Calculated properties

Calculations on trimethylindium adsorbed on a full inhibitor layer of aniline (bound by aniline + OH* → C6H6N* + H2O; 4.2 per nm²), less one molecule per cell, on amorphous HfO2 with 6.7 OH per nm² (1.19 nm² cell) with r²SCAN+rVV10 (remark: one patch of a glass that a learned potential made) yield a shortest distance from the molecule's In to an inhibitor's C of 2.91 Å, a precursor In height relative to the top of the undisturbed layer (highest heavy atom) of -1.2 Å and a Bader charge of the adsorbate of -0.03 e.
Calculations on the reaction O-H* + MoO2Cl2 → O-MoO2Cl* + HCl at a full inhibitor layer of (dimethylamino)trimethylsilane (bound by SiMe3(NMe2) + H* → SiC3H9* + C2H7N; 2.3 per nm²) on hydroxylated rutile-type SnO2(110) with 4.7 μ1-OH and 4.7 μ2-OH per nm² (at a gas pressure of 10 Pa, in a 1.29 nm² simulation cell) with transition-state theory on r²SCAN+rVV10 (remark: not checked against measurements; from a constrained structure, not a true saddle; sensitive to the slab's thickness; the products lie above the transition state; with estimated vibrations) yield a log₁₀ of the net reaction rate per surface site (s⁻¹) at 250 °C, side reactions ignored of -6.4, a log₁₀ of the net reaction rate per surface site (s⁻¹) at 400 °C, side reactions ignored of -4.4 and a log₁₀ of the net reaction rate per surface site (s⁻¹) at 550 °C, side reactions ignored of -3.1.
Calculations on MoCl5 adsorbed on a full inhibitor layer of FC6H4NH2 (bound by FC6H4NH2 → C6H5NF* + ½ H2; 2.6 per nm²) on bare Mo(110) (1.54 nm² cell) with rev-vdW-DF2//r²SCAN+rVV10 (remark: not checked against measurements; the adsorbed precursor is ionized, so this holds only at about one per cell) yield an adsorption energy for molecular (undissociated) adsorption, negative if favorable of -1.51 eV.
With r²SCAN+rVV10, we obtain for the reaction O-H* + Ru(EtCp)2 → O-Ru(EtCp)* + EtCpH (Ru(EtCp)2 = bis(ethylcyclopentadienyl)ruthenium) at a full inhibitor layer of 3-hexyne (bound by hexyne + H* → C6H11*; 2.7 per nm²) on native oxide of molybdenum, modeled as amorphous MoO3 with 4.1 OH per nm² (1.46 nm² supercell) (remark: not checked against measurements; one patch of a glass that a learned potential made) an overall reaction energy, separated reactants to separated products of 1.76 eV.
With rev-vdW-DF2//r²SCAN+rVV10, we obtain for the reaction B2H6 → B2H5* + H* (opening one of the surface's Si-Ge bonds) on Si0.5Ge0.5(100)-(2×1), with one H on each dimer atom (1.22 nm² cell) (remark: not checked against measurements; one random arrangement of the alloy) a reaction energy from the separated reactants to the adsorbed products of 0.05 eV.
Calculations on the reaction C2H5S* + H2 → EtSH + H* at a full inhibitor layer of ethanethiol (bound by EtSH → C2H5S* + ½ H2; 6.1 per nm²) on bare tungsten(110) (at a gas pressure of 10 Pa, in a 1.48 nm² simulation cell) with transition-state theory on r²SCAN+rVV10 (remark: this method missed its lab check on layers' densities and losses; a higher saddle may lie on the way; an unconfirmed saddle; the loss may only thin the layer; the saddle covers only an earlier part of the step) yield a log₁₀ of the net reaction rate per surface site (s⁻¹) at 150 °C, side reactions ignored of -10.7, a log₁₀ of the net reaction rate per surface site (s⁻¹) at 250 °C, side reactions ignored of -7.3, a log₁₀ of the net reaction rate per surface site (s⁻¹) at 350 °C, side reactions ignored of -5.1 and a log₁₀ of the net reaction rate per surface site (s⁻¹) at 450 °C, side reactions ignored of -3.5.
Calculations on the reaction [C4H9S]* + InMe3 → Me* + [C4H9S]InMe2 (InMe3 = trimethylindium) at a full inhibitor layer of butanethiol (bound by BuSH → C4H9S* + ½ H2; 5.6 per nm²) on bare TiN(100) (1.78 nm² cell, gas at 10 Pa) with transition-state theory on optB88-vdW//r²SCAN+rVV10 (remark: not checked against measurements; from a constrained structure, not a true saddle; in the adsorbed product the ligand only bridges to the surface; other bonds change too; the constraint may raise the top; the reference layer relaxed to a lower form; with estimated vibrations) yield a decadic logarithm of the reverse reaction rate constant, k in s⁻¹, at 250 °C of 7.9.
Calculations on the reaction [C4H9S]* + Ru(C6H6)(chd) → [C4H9S]Ru(C6H6)* + chd (Ru(C6H6)(chd) = (benzene)(1,3-cyclohexadiene)ruthenium) at a full inhibitor layer of butanethiol (bound by BuSH → C4H9S* + ½ H2; 6.1 per nm²) on bare Cu(111) (1.48 nm² cell) with rev-vdW-DF2//r²SCAN+rVV10 (remark: not checked against measurements; from a constrained structure, not a true saddle) yield a TS energy relative to separated reactants of 7.82 eV and an activation barrier from the adsorbed state of 8.17 eV.
Calculations on the reaction [C8H17O3P]H* + HfCp(NMe2)3 → [C8H17O3P]Hf(C5H5)(NMe2)2* + HNMe2 (HfCp(NMe2)3 = (cyclopentadienyl)tris(dimethylamido)hafnium) at a full inhibitor layer of octylphosphonic acid (bound by OctPO3H2 + NH2* → PC8H18O3* + NH3; 4.3 per nm²) on a-Si3N4 with an areal density of 4.3 per nm² for NH2 and 4.3 per nm² for NH (at a gas pressure of 10 Pa, in a 1.16 nm² simulation cell) with transition-state theory on rev-vdW-DF2//r²SCAN+rVV10 (remark: not checked against measurements; from a constrained structure, not a true saddle; its edge-sharing tetrahedra may be unusually reactive; one patch of a glass that a learned potential made; the final products' energy is unknown; the slab has a lower form; with estimated vibrations) yield a log₁₀ of the net reaction rate per surface site (s⁻¹) at 150 °C, side reactions ignored of -69.6, a log₁₀ of the net reaction rate per surface site (s⁻¹) at 250 °C, side reactions ignored of -57.1 and a log₁₀ of the net reaction rate per surface site (s⁻¹) at 350 °C, side reactions ignored of -48.6.
With RPBE//r²SCAN+rVV10, we obtain for the reaction O-H* + HfCpCl3 → O-HfCl3* + CpH (HfCpCl3 = trichloro(cyclopentadienyl)hafnium) on model ruthenium native oxide, disordered RuO2 on Ru(0001), OH density 3.8 per nm² (1.57 nm² supercell) (remark: r2SCAN+rVV10 missed its lab check on barriers; a structure isn't fully relaxed; its electronic state is in doubt; one patch of a glass that a learned potential made) a TS energy relative to separated reactants of 1.45 eV.
Calculations on the reaction Ru(acac)3 → Ru(acac)2* + acac* (Ru(acac)3 = tris(acetylacetonato)ruthenium) at a full inhibitor layer of bis(dimethylamino)dimethylsilane (bound by SiMe2(NMe2)2 → SiC6H17N2* + ½ H2; 1.9 per nm²), less one molecule per cell, on bare ruthenium(0001) (at a gas pressure of 10 Pa, in a 1.57 nm² simulation cell) with transition-state theory on rev-vdW-DF2//r²SCAN+rVV10 (remark: not checked against measurements; from a constrained structure, not a true saddle; the product can fall back, so it assumes a further step that takes 1 s; the top may be a constrained point on the way into the layer; with estimated vibrations) yield a log₁₀ of the net reaction rate per surface site (s⁻¹) at 150 °C, side reactions ignored of -11.4, a log₁₀ of the net reaction rate per surface site (s⁻¹) at 250 °C, side reactions ignored of -10.6 and a log₁₀ of the net reaction rate per surface site (s⁻¹) at 350 °C, side reactions ignored of -10.2.
Calculations on the reaction HfCp(NMe2)3 → Hf(C5H5)(NMe2)2* + NMe2* (HfCp(NMe2)3 = (cyclopentadienyl)tris(dimethylamido)hafnium) on bare TiC(100) (1.21 nm² cell, gas at 10 Pa) with transition-state theory on r²SCAN+rVV10 (remark: this method missed its lab check on sticking probabilities; a higher saddle may lie on the way; crowded by its periodic images; the product can fall back, so it assumes a further step that takes 1 s; the saddle covers only part of the step; the saddle may be that of another motion) yield a log₁₀ of the net reaction rate per surface site (s⁻¹) at 150 °C, side reactions ignored of 2.5, a log₁₀ of the net reaction rate per surface site (s⁻¹) at 250 °C, side reactions ignored of -1.8, a log₁₀ of the net reaction rate per surface site (s⁻¹) at 350 °C, side reactions ignored of -4.7 and a log₁₀ of the net reaction rate per surface site (s⁻¹) at 450 °C, side reactions ignored of -6.7.
With r²SCAN+rVV10, we obtain for the reaction MoO2Br* + H2 → MoHO2* + HBr on a-TiO2 (4.1 OH/nm²) bearing O-MoO2Br* from O-H* + MoO2Br2 → O-MoO2Br* + HBr (1.46 nm² supercell) (remark: one patch of a glass that a learned potential made; the precursor's own reaction is doubtful) a d(Mo–H) of the new bond in the product of 1.71 Å.
Calculations on the reaction F* + MoOCl4 → Cl* + MoOFCl3 on F-terminated amorphous SiO2 (4.1 F nm⁻²) (at a gas pressure of 10 Pa, in a 1.45 nm² simulation cell) with transition-state theory on ωB97M-V//r²SCAN+rVV10 (remark: r2SCAN+rVV10 missed its lab check on sticking probabilities; a higher saddle may lie on the way; one patch of a glass that a learned potential made; the slab has a lower form) yield an Arrhenius Ea of the reaction from the adsorbed state at 250 °C of 1.32 eV, a log10 of the surface reaction rate constant relative to the adsorbed state, k in s⁻¹, T = 250 °C of -0.7, a decadic logarithm of the reverse reaction rate constant, k in s⁻¹, at 250 °C of 6.2 and a log10 of the reaction probability at 250 °C of -11.3.
With HSE06-D3(BJ)//r²SCAN+rVV10, we obtain for the reaction Mo(CO)2(NO)* + H2 → MoH(CO)2(NO)* + H* (with that H on an atom that held the fragment) on hydroxylated monoclinic ZrO2(-111), with 4.5 bridging OH per nm², carrying the product of O-H* + Mo(MeCp)(CO)2(NO) → O-Mo(CO)2(NO)* + MeCpH (1.33 nm² cell) (remark: not checked against measurements; the reference surface relaxed to a lower form) an activation barrier from the adsorbed state of 0.42 eV, a TS energy relative to separated reactants of 0.32 eV and a reaction energy from the separated reactants to the adsorbed products of -1.13 eV.
With transition-state theory on r²SCAN+rVV10, we obtain for the reaction [C4H9S]* + MoO2Cl2 → Cl* + [C4H9S]MoO2Cl at a full inhibitor layer of butanethiol (bound by BuSH + OH* → C4H9S* + H2O; 5.5 per nm²), less one molecule per cell, on hydroxylated w-ZnO(0001) with 5.6 bridging OH nm⁻² (at a gas pressure of 10 Pa, in a 1.44 nm² simulation cell) (remark: not checked against measurements; from a constrained structure, not a true saddle; the polar slab has an unscreened field; the top may be a constrained point on the way into the layer; with estimated vibrations) an Arrhenius Ea of the reaction from the adsorbed state at 400 °C of 0.69 eV, a log10(ν / s⁻¹) of the reaction out of the adsorbed state at 400 °C of 11.1, a log10 of the surface reaction rate constant relative to the adsorbed state, k in s⁻¹, T = 400 °C of 5.9 and a log10 of the reaction probability at 400 °C of -8.5.